First-principles data

With HSEsol, we obtain for Zn on Si's site in Si2N2O [Cmc21] (in its lowest form at each charge) (remark: the supercell may bias an open shell's anisotropy; not checked against measurements) a slope of the formation energy with tensile biaxial strain in the (001) plane (charge -1, Fermi level at the valence band top) of -160 meV/% and a slope of the formation energy with tensile strain under uniaxial stress along [100] (charge -1, Fermi level at the valence band top) of -102 meV/%.
Calculations on the gas-phase reaction MoOI2 → MoI2 + O with ωB97M-V//PBE0-D3(BJ) (remark: not checked against measurements) yield a reaction enthalpy at 298 K of 626.7 kJ/mol.
Calculations on gaseous SiCl2(NH3)⁻ (doublet, in loosely held pieces, anion of: amminedichlorosilicon) with ωB97X-D3(BJ) yield a Hirshfeld charge on the Si atom of -0.25 e, a Hirshfeld charge on each Cl atom of -0.33 e, a Hirshfeld spin population on the Si atom of 0.81 and a Hirshfeld spin population on each Cl atom of 0.08.
With HSE06, we obtain for a single N-for-O substitution in an amorphous oxide with cation composition In:Ga:Zn = 1:4:1 (on a threefold-coordinated O site with Ga (1.87, 2.10 Å) and In (2.18 Å) neighbors in the pristine host) (remark: a learned potential made the glass; not checked against measurements, and a related check on crystals missed; a single hole may be bound too weakly; one site in one model) a transition level below conduction band (+1/0) of 1.54 eV, a transition level below conduction band (0/-1) of 0.35 eV, a transition level above valence band (+1/0) of 1.33 eV and a transition level above valence band (0/-1) of 2.52 eV.
With PBE0-D3(BJ)//ωB97X-D3(BJ), we obtain for gaseous Nb(NMe2) (name: (dimethylamido)niobium) (remark: the triplet is spin-contaminated, so the true gap may differ much) an electronic energy of the triplet relative to the quintet of 0.59 eV.
With TASK on r2SCAN geometries, we obtain for the three-layer (111) twin lamella in BN (boron nitride) [F-43m, No. 216] (both faces combined, in a supercell with a 50 Å repeat) (remark: not checked against measurements) a computed band gap without the fault of 5.441 eV.
With r2SCAN-D4//ωB97X-D3(BJ), we obtain for the gas-phase dissociative ionization e⁻ + AlBr3(C2H4) → AlBr2(C2H4) + Br⁺ + 2 e⁻ (remark: not checked against measurements) a thermochemical threshold energy at 0 K of 15.35 eV.
Calculations on B on Si's site in β-Si3N4 [P63/m] (in its lowest form at each charge) with HSE06 (remark: the supercell may bias an open shell's anisotropy; not checked against measurements) yield a transition level above the valence band top at a hydrostatic volume change of -1.5% (0/-1) of 0.784 eV, a transition level above the valence band top at a hydrostatic volume change of +1.5% (0/-1) of 0.814 eV, a transition level above the valence band top at -2% biaxial strain in the (001) plane (0/-1) of 0.641 eV, a transition level above the valence band top at -1% strain under uniaxial stress along [100] in the most favourable orientation (0/-1) of 0.773 eV and a transition level above the valence band top at +1% strain under uniaxial stress along [100] in the most favourable orientation (0/-1) of 0.830 eV.
With binary-encounter-Bethe (BEB) theory on Hartree-Fock orbitals with an ωB97M-V threshold, we obtain for gaseous BH3(thf) (name: trihydrido(tetrahydrofuran)boron) (remark: not checked against measurements) a total electron-impact ionization cross section at 12 eV of 0.353 Å², a total electron-impact ionization cross section at 15 eV of 1.46 Å², a total electron-impact ionization cross section at 20 eV of 4.26 Å², a total electron-impact ionization cross section at 30 eV of 8.88 Å², a total electron-impact ionization cross section at 50 eV of 12.9 Å² and a total electron-impact ionization cross section at 70 eV of 13.9 Å².
With optB88-vdW//rev-vdW-DF2, we obtain for incoming N atom adsorbed on Ru(0001) with 3.9 CN per nm² already on the surface (slab cell with a surface area of 1.02 nm²) (remark: the same calculation in rev-vdW-DF2 missed its lab check on clean surfaces) a formation energy (against NH3(g) and H2(g)) of 0.05 eV and a change in adsorption energy from the clean surface (positive if weaker) of 0.43 eV.
Calculations on an oxygen vacancy in rutile titania (charge 0, spin 1, about C1 symmetry, nucleus: O with 3 Ti at 1.88 to 1.98 Å, 5.8 Å from the atom with the most spin) with PBEsol on HSE06 geometries yield an isotropic ¹⁷O hyperfine coupling a of 2.28 MHz, an axial ¹⁷O hyperfine coupling b (A∥ = a + 2b) of -1.15 MHz and a net spin on the atom (in its Voronoi cell) of 0.015 electrons.
With r2SCAN with HSE06 band edges, we obtain for erbium replacing yttrium in cubic yttrium(III) oxide (24d Wyckoff site, 6-fold oxygen coordination, average distance 2.28 Å, chemical potentials equal to those of the pure elements) (remark: the guest's 4f shell is frozen; not checked against measurements) a formation energy with Fermi level in mid gap of 0.11 eV and a most stable charge with Fermi level in mid gap of 0.00 e.
With RPBE, we obtain for the Σ27 (552)[1-10] symmetric tilt grain boundary in fcc Cu (remark: not checked against measurements) a work of separation of 1.84 J/m².
With r2SCAN, we obtain for an O atom (bonded to 3 In at 2.09 to 2.12 Å) in amorphous InGaZnO4 quenched at 3 K/ps (defect-free quenched configuration #5) (remark: such values missed their lab check; a learned potential made the glass) a quadrupole coupling C_Q of ¹⁷O of 4.52 MHz and a field-gradient asymmetry η of 0.61.
Calculations on the abstraction TS for TaCl5(g) + CH3(g) → TaCl4(g) + CH3Cl(g) (doublet PES) with ωB97X-D3(BJ) yield a Ta-Cl distance (breaking bond) of 2.34 Å, a Ta-Cl Mayer bond order (breaking bond) of 1.01, a C-Cl distance (forming bond) of 2.31 Å and a C-Cl Mayer bond order (forming bond) of 0.33.
Calculations on the etch step (*Si)(*SiF)SiF2 + HF(g) → (*SiF)SiF3 + *SiH (HF breaking the Si-Si back bond; once the site has reacted with 1 F2) on (110) surface of silicon with every outermost atom terminated by a single fluorine atom (A_cell = 1.25 nm²) with r2SCAN+rVV10 yield a zero-point correction to the activation barrier (from the adsorbed state) of -0.02 eV, a zero-point correction to the transition-state energy (relative to the separated reactants) of 0.04 eV, a zero-point correction to the adsorption energy before reaction of 0.06 eV and a zero-point correction to the reaction energy (from the separated reactants to the product) of 0.03 eV.
Calculations on the reaction CH2OH* → CH2* + OH* on Si-terminated tetragonal WSi2(112) with harmonic transition-state theory on optB88-vdW//rev-vdW-DF2 (remark: the same calculation in rev-vdW-DF2 missed its lab check on barriers) yield a log10 of the forward rate constant in s⁻¹ (200 °C) of 3.2, a log10 of the forward rate constant in s⁻¹ (300 °C) of 4.8 and a log10 of the forward rate constant in s⁻¹ (400 °C) of 5.9.
With r2SCAN with semicore states, we obtain for an O atom (bonded to 2 In and 1 Ga at 1.86 to 2.12 Å) in amorphous In-Ga-Zn oxide (In:Ga:Zn = 2:2:1) (defect-free, quenched sample 1) (remark: such values missed their lab check; a learned potential made the glass) a quadrupole coupling C_Q of ¹⁷O of 5.51 MHz.
Calculations on a C atom (bonded to 2 C and N, and to W of the surface) of intact adsorbed aniline on clean W(110) (adsorbate coverage of 0.88 per nm²) with r2SCAN ΔSCF on r2SCAN+rVV10 geometries (remark: its lab check passed, but had no case like this) yield a core-level C 1s binding energy (from the Fermi level, calibrated to one measured line) of 285.80 eV.
With r2SCAN, we obtain for bromine replacing oxygen in HfO2 (hafnium dioxide) [P42/nmc, No. 137] (remark: this charge state isn't settled) a distance from the Br atom to its nearest neighbour, O (charge +3) of 1.87 Å, a displacement of the Br atom from the lattice site (charge +3) of 0.37 Å, a distance from the Br atom to its nearest neighbour, Hf (charge +1) of 2.52 Å, a displacement of the Br atom from the lattice site (charge +1) of 0.43 Å, a distance from the Br atom to its nearest neighbour, Hf (charge 0) of 2.53 Å and a displacement of the Br atom from the lattice site (charge 0) of 0.45 Å.
Calculations on the reaction [C4H9O3P]H* + MoO2Cl2 → [C4H9O3P]MoO2Cl* + HCl at a full inhibitor layer of butylphosphonic acid (bound by BuPO3H2 + OH* → PC4H10O3* + H2O; 5.4 per nm²), less one molecule per cell, on amorphous Al2O3 with 7.2 OH per nm² (1.11 nm² cell, gas at 10 Pa) with transition-state theory on rev-vdW-DF2//r2SCAN+rVV10 (remark: not checked against measurements; no saddle was found; one patch of a glass that a learned potential made; the products lie above the transition state; the reference layer relaxed to a lower form; the slab has a lower form; with estimated vibrations) yield a log10 of the net rate per site in s⁻¹, ignoring competing reactions (250 °C) of 0.3, a log10 of the net rate per site in s⁻¹, ignoring competing reactions (400 °C) of 0.0 and a log10 of the net rate per site in s⁻¹, ignoring competing reactions (550 °C) of -0.1.
With PBE0-D3(BJ)//ωB97X-D3(BJ), we obtain for the gas-phase dissociative electron attachment e⁻ + Hf(SiMe3)Cl3 → Hf(SiMe3)Cl2⁻ + Cl (remark: not checked against measurements; a ground state's spin is unsure) a thermochemical threshold energy at 0 K of 4.31 eV.
With RPBE on rescaled r2SCAN geometries, we obtain for an added hydrogen atom in amorphous TaN (averaged over structural models, half occupation of the deepest site at equilibrium with ideal-gas H2) (remark: not checked against measurements; a learned potential made the glass) a log10 of the gas pressure in bar (25 °C) of 2.3, a log10 of the gas pressure in bar (100 °C) of 3.2 and a log10 of the gas pressure in bar (400 °C) of 4.9.
Calculations on N-doped amorphous In-Ga-O (one N_O, In:Ga = 2:1) (at an O site originally bonded to Ga at 1.85 Å, In at 2.17 Å, In at 2.18 Å, Ga at 2.23 Å, Fermi level at the conduction band minimum, against ½N2 and ½O2) with DD-PBE0 (remark: a learned potential made the glass; not checked against measurements, and a related check on crystals missed; one site in one model) yield a formation energy (charge +1) of 5.55 eV and a formation energy (charge -1) of 3.63 eV.
With r2SCAN ΔSCF on r2SCAN+rVV10 geometries, we obtain for an O atom (bonded to C; one of 5 alike) of intact adsorbed Mo(CO)6 on Si-terminated bare CoSi2(111) surface (outermost trilayer Si-Co-Si) (adsorbate coverage of 0.91 per nm²) (remark: its lab check passed, but had no case like this; at best metastable, as a reacted form is lower) a core-level O 1s binding energy (from the Fermi level, calibrated to one measured line) of 533.31 eV.
With rev-vdW-DF2, we obtain for one Na atom on free-standing monolayer 1H-TaS2 with O in place of one S of the upper face (remark: the same calculation in r2SCAN+rVV10 missed its lab check) a binding energy (at its deepest site, against the free atom, positive if bound) of 3.19 eV, an energy relative to the free atom (at the transition state for passing through) of 1.90 eV, an energy relative to bulk Na (at its deepest site) of -2.18 eV, an energy relative to bulk Na (at the transition state for passing through) of 2.92 eV, an energy relative to an adatom on the pristine sheet (at its deepest site) of -0.17 eV and an energy relative to an adatom on the pristine sheet (at the transition state for passing through) of 4.92 eV.
With PBEsol ΔSCF on HSE06 geometries, we obtain for an O atom (bonded to 2 Si at 1.59 to 1.67 Å with an angle of 139°; 3.5 Å from the defect's centre; 0.8 Å into the amorphous SiO2 from the Si/SiO2 interface at the channel's lower face) at a Si dangling bond (backed by three Si) (charge -1; 0.4 Å into the Si from the Si/SiO2 interface at the channel's lower face) in a stack of HfO2/SiO2/(001) Si heterostructure (remark: atoms' shifts narrowly missed their lab check; one small model of the interface) a core-level O 1s binding-energy shift (relative to the mean line inside the amorphous SiO2 on the channel's upper face without the defect) of -1.12 eV, an initial-state part of the O 1s shift (relative to the mean line inside the amorphous SiO2 on the channel's upper face without the defect) of -0.49 eV and a final-state (screening) part of the O 1s shift (relative to the mean line inside the amorphous SiO2 on the channel's upper face without the defect) of -0.63 eV.
Calculations on an ordered monolayer of the thiol C4H10S (R-SH → RS* + H*, R = butyl, H* on a surface anion) on pristine (-111) facet of monoclinic-phase ZrO2 (molecules packed at 2.25 per nm², 1 to a cell) with r2SCAN+rVV10 on rev-vdW-DF2 geometries (remark: this kind of calculation missed its lab check; such changes were mostly too negative) yield a change in work function on coating (the step in the vacuum level, with no band bending) of -0.60 eV.
Calculations on cyclo-CCCHCHCCHCHCH adsorbed on Rh(111) with optB88-vdW//rev-vdW-DF2 (remark: the same calculation in rev-vdW-DF2 missed its lab check) yield a formation energy (against CH4(g) and H2(g)) of 8.19 eV.
With r2SCAN+rVV10, we obtain for the 16-formula-unit anatase TiO2 cell containing 2 Gd_Ti and 1 oxygen vacancy (V_O) (minimum-energy configuration among those examined, symmetry P1, at zero applied stress) (remark: not checked against measurements; the anatase cell is probably only metastable) an effective coordination number of Ti of 5.5, a largest displacement of Ti from its ideal site of 0.40 Å and a largest displacement of O from its ideal site of 0.65 Å.
Calculations on C (carbon) [Fd-3m, No. 227] (isotropic in-plane tensile strain, (110) orientation, out-of-plane lattice spacing optimized) with r2SCAN yield a lowest phonon frequency (over a small supercell's wavevectors without the translations, negative if imaginary, at 14% biaxial strain) of 12.38 THz.
Calculations on CH2C(O)CHCO adsorbed on the Ni(111) surface with optB88-vdW//rev-vdW-DF2 (remark: the same calculation in rev-vdW-DF2 missed its lab check) yield a formation energy (against CH4(g), H2O(g) and H2(g)) of 4.75 eV.